1. TiNi2Si6 (P-3m1), (10-10) surface, 9.6 Å film: DFT-PBEsol theoretical bandgap energy 0.00 eV
2. WCo2Pt (I-4m2), (100) surface, 7.3 Å film: DFT (r2SCAN) surface formation energy 2.88 J m⁻²